When the gas-phase reaction ZrF4(PH3) → ZrF4 + PH3 is calculated with a collision-limit estimate on ωB97M(2)//PBE0-D3(BJ) (remark: not checked against measurements), the log10 of an upper bound on the high-pressure rate constant in s⁻¹ (200 °C) is 12.2 and the log10 of an upper bound on the high-pressure rate constant in s⁻¹ (300 °C) is 12.9. We ran a collision-limit estimate on r2SCAN-D4//PBE0-D3(BJ) on the gas-phase reaction Ni(dmae)2 → Ni(dmae) + dmae (dmae: 2-dimethylaminoethoxo) (remark: not checked against measurements; a ground state's spin is unsure) and found that its log10 of an upper bound on the high-pressure rate constant in s⁻¹ (200 °C) is -24.7, its log10 of an upper bound on the high-pressure rate constant in s⁻¹ (300 °C) is -16.5 and its log10 of an upper bound on the high-pressure rate constant in s⁻¹ (400 °C) is -10.7. We ran a collision-limit estimate on ωB97M-V//PBE0-D3(BJ) on the gas-phase reaction TaF5(SMe2) → TaF5 + Me2S (remark: not checked against measurements) and found that its log10 of an upper bound on the high-pressure rate constant in s⁻¹ (200 °C) is 7.3, its log10 of an upper bound on the high-pressure rate constant in s⁻¹ (300 °C) is 9.1 and its log10 of an upper bound on the high-pressure rate constant in s⁻¹ (400 °C) is 10.4. When the gas-phase reaction [GaH2(OH)]2 → 2 GaH2(OH) is calculated with a collision-limit estimate on ωB97M-V//PBE0-D3(BJ) (remark: not checked against measurements), the log10 of an upper bound on the high-pressure rate constant in s⁻¹ (200 °C) is -0.6, the log10 of an upper bound on the high-pressure rate constant in s⁻¹ (300 °C) is 2.8 and the log10 of an upper bound on the high-pressure rate constant in s⁻¹ (400 °C) is 5.1. We ran a collision-limit estimate on ωB97M(2)//PBE0-D3(BJ) on the gas-phase reaction TiBr(NMe2)3 → Ti(NMe2)3 + Br (remark: not checked against measurements) and found that its log10 of an upper bound on the high-pressure rate constant in s⁻¹ (200 °C) is -30.3, its log10 of an upper bound on the high-pressure rate constant in s⁻¹ (300 °C) is -22.0 and its log10 of an upper bound on the high-pressure rate constant in s⁻¹ (400 °C) is -16.2. We ran a collision-limit estimate on ωB97M(2)//PBE0-D3(BJ) on the gas-phase reaction SiMe3(NCO) → SiMe3 + NCO (remark: not checked against measurements) and found that its log10 of an upper bound on the high-pressure rate constant in s⁻¹ (200 °C) is -39.8, its log10 of an upper bound on the high-pressure rate constant in s⁻¹ (300 °C) is -29.6 and its log10 of an upper bound on the high-pressure rate constant in s⁻¹ (400 °C) is -22.5. We ran a collision-limit estimate on ωB97M-V//PBE0-D3(BJ) on the gas-phase reaction HfCp2(OtBu)2 → HfCp2(OtBu) + OtBu (remark: not checked against measurements) and found that its log10 of an upper bound on the high-pressure rate constant in s⁻¹ (200 °C) is -26.3, its log10 of an upper bound on the high-pressure rate constant in s⁻¹ (300 °C) is -18.0 and its log10 of an upper bound on the high-pressure rate constant in s⁻¹ (400 °C) is -12.3. We ran a collision-limit estimate on ωB97M(2)//PBE0-D3(BJ) on the gas-phase reaction WO(OEt)4 → WO(OEt)3 + OEt (remark: not checked against measurements) and found that its log10 of an upper bound on the high-pressure rate constant in s⁻¹ (200 °C) is -20.3, its log10 of an upper bound on the high-pressure rate constant in s⁻¹ (300 °C) is -13.1 and its log10 of an upper bound on the high-pressure rate constant in s⁻¹ (400 °C) is -8.0. When the gas-phase reaction Ti(NMe2)(OH)3 → Ti(NMe2)(OH)2 + OH is calculated with a collision-limit estimate on r2SCAN-D4//PBE0-D3(BJ) (remark: not checked against measurements), the log10 of an upper bound on the high-pressure rate constant in s⁻¹ (200 °C) is -32.7, the log10 of an upper bound on the high-pressure rate constant in s⁻¹ (300 °C) is -24.0 and the log10 of an upper bound on the high-pressure rate constant in s⁻¹ (400 °C) is -17.8. We ran a collision-limit estimate on CCSD(T)//PBE0-D3(BJ) on the gas-phase reaction LaCl2(OiPr) → LaCl2 + OiPr (remark: not checked against measurements) and found that its log10 of an upper bound on the high-pressure rate constant in s⁻¹ (200 °C) is -36.6, its log10 of an upper bound on the high-pressure rate constant in s⁻¹ (300 °C) is -27.0 and its log10 of an upper bound on the high-pressure rate constant in s⁻¹ (400 °C) is -20.2. When the gas-phase reaction MnH(CO)5 → Mn(CO)5 + H is calculated with a collision-limit estimate on PBE0-D3(BJ) (remark: not checked against measurements), the log10 of an upper bound on the high-pressure rate constant in s⁻¹ (200 °C) is -12.3, the log10 of an upper bound on the high-pressure rate constant in s⁻¹ (300 °C) is -7.2 and the log10 of an upper bound on the high-pressure rate constant in s⁻¹ (400 °C) is -3.6. When the gas-phase reaction Co(CO)2(NO)(N2) → Co(CO)(NO)(N2) + CO is calculated with a collision-limit estimate on r2SCAN-D4//PBE0-D3(BJ) (remark: not checked against measurements; the functionals disagree widely; the program warned about an electronic state), the log10 of an upper bound on the high-pressure rate constant in s⁻¹ (200 °C) is -0.9, the log10 of an upper bound on the high-pressure rate constant in s⁻¹ (300 °C) is 2.5 and the log10 of an upper bound on the high-pressure rate constant in s⁻¹ (400 °C) is 4.8. When the gas-phase reaction SnF3Cl → SnF3 + Cl is calculated with a collision-limit estimate on r2SCAN-D4//PBE0-D3(BJ) (remark: not checked against measurements), the log10 of an upper bound on the high-pressure rate constant in s⁻¹ (200 °C) is -20.9, the log10 of an upper bound on the high-pressure rate constant in s⁻¹ (300 °C) is -14.3 and the log10 of an upper bound on the high-pressure rate constant in s⁻¹ (400 °C) is -9.7. We ran a collision-limit estimate on CCSD(T)//PBE0-D3(BJ) on the gas-phase reaction SbBr3 → SbBr2 + Br (remark: not checked against measurements) and found that its log10 of an upper bound on the high-pressure rate constant in s⁻¹ (200 °C) is -12.0, its log10 of an upper bound on the high-pressure rate constant in s⁻¹ (300 °C) is -7.0 and its log10 of an upper bound on the high-pressure rate constant in s⁻¹ (400 °C) is -3.4. We ran a collision-limit estimate on PBE0-D3(BJ) on the gas-phase reaction GaCl2(OSiH3) → GaCl(OSiH3) + Cl (remark: not checked against measurements) and found that its log10 of an upper bound on the high-pressure rate constant in s⁻¹ (200 °C) is -27.4, its log10 of an upper bound on the high-pressure rate constant in s⁻¹ (300 °C) is -19.7 and its log10 of an upper bound on the high-pressure rate constant in s⁻¹ (400 °C) is -14.3. When the gas-phase reaction ReCp(CO)3 → ReCp(CO)2 + CO is calculated with a collision-limit estimate on CCSD(T)//PBE0-D3(BJ) (remark: not checked against measurements), the log10 of an upper bound on the high-pressure rate constant in s⁻¹ (200 °C) is -12.8, the log10 of an upper bound on the high-pressure rate constant in s⁻¹ (300 °C) is -7.4 and the log10 of an upper bound on the high-pressure rate constant in s⁻¹ (400 °C) is -3.7. We ran a collision-limit estimate on r2SCAN-D4//PBE0-D3(BJ) on the gas-phase reaction BiMe2(OEt) → BiMe2 + OEt (remark: not checked against measurements) and found that its log10 of an upper bound on the high-pressure rate constant in s⁻¹ (200 °C) is -6.4, its log10 of an upper bound on the high-pressure rate constant in s⁻¹ (300 °C) is -1.9 and its log10 of an upper bound on the high-pressure rate constant in s⁻¹ (400 °C) is 1.3. We ran a collision-limit estimate on ωB97M-V//PBE0-D3(BJ) on the gas-phase reaction RhCp(CO)(py) → RhCp(py) + CO (py: pyridine) (remark: not checked against measurements) and found that its log10 of an upper bound on the high-pressure rate constant in s⁻¹ (200 °C) is 3.9, its log10 of an upper bound on the high-pressure rate constant in s⁻¹ (300 °C) is 6.3 and its log10 of an upper bound on the high-pressure rate constant in s⁻¹ (400 °C) is 7.9. We ran a collision-limit estimate on CCSD(T)//PBE0-D3(BJ) on the gas-phase reaction MoMe5 → MoMe4 + Me (remark: not checked against measurements) and found that its log10 of an upper bound on the high-pressure rate constant in s⁻¹ (200 °C) is 2.7, its log10 of an upper bound on the high-pressure rate constant in s⁻¹ (300 °C) is 5.3 and its log10 of an upper bound on the high-pressure rate constant in s⁻¹ (400 °C) is 7.2. When the gas-phase reaction TeMe(OH) → TeMe + OH is calculated with a collision-limit estimate on PBE0-D3(BJ) (remark: not checked against measurements; spin-orbit coupling is treated only roughly), the log10 of an upper bound on the high-pressure rate constant in s⁻¹ (200 °C) is -11.0, the log10 of an upper bound on the high-pressure rate constant in s⁻¹ (300 °C) is -6.1 and the log10 of an upper bound on the high-pressure rate constant in s⁻¹ (400 °C) is -2.7. We ran a collision-limit estimate on CCSD(T)//PBE0-D3(BJ) on the gas-phase reaction PMe2(NiPr2) → PMe2 + NiPr2 (remark: not checked against measurements) and found that its log10 of an upper bound on the high-pressure rate constant in s⁻¹ (200 °C) is -11.0, its log10 of an upper bound on the high-pressure rate constant in s⁻¹ (300 °C) is -5.6 and its log10 of an upper bound on the high-pressure rate constant in s⁻¹ (400 °C) is -1.7. When the gas-phase reaction NiMe2(cod) → NiMe2 + cod (cod: 1,5-cyclooctadiene) is calculated with a collision-limit estimate on r2SCAN-D4//PBE0-D3(BJ) (remark: not checked against measurements; a ground state's spin is unsure), the log10 of an upper bound on the high-pressure rate constant in s⁻¹ (200 °C) is -2.1, the log10 of an upper bound on the high-pressure rate constant in s⁻¹ (300 °C) is 1.8 and the log10 of an upper bound on the high-pressure rate constant in s⁻¹ (400 °C) is 4.6. When the gas-phase reaction Mn(acac)2 → Mn(acac) + acac (acac: acetylacetonato) is calculated with a collision-limit estimate on ωB97M-V//PBE0-D3(BJ) (remark: not checked against measurements), the log10 of an upper bound on the high-pressure rate constant in s⁻¹ (200 °C) is -29.0, the log10 of an upper bound on the high-pressure rate constant in s⁻¹ (300 °C) is -20.3 and the log10 of an upper bound on the high-pressure rate constant in s⁻¹ (400 °C) is -14.2. We ran a collision-limit estimate on PBE0-D3(BJ) on the gas-phase reaction Sr(dmae)2 → Sr(dmae) + dmae (dmae: 2-dimethylaminoethoxo) (remark: not checked against measurements) and found that its log10 of an upper bound on the high-pressure rate constant in s⁻¹ (200 °C) is -23.6, its log10 of an upper bound on the high-pressure rate constant in s⁻¹ (300 °C) is -15.8 and its log10 of an upper bound on the high-pressure rate constant in s⁻¹ (400 °C) is -10.4.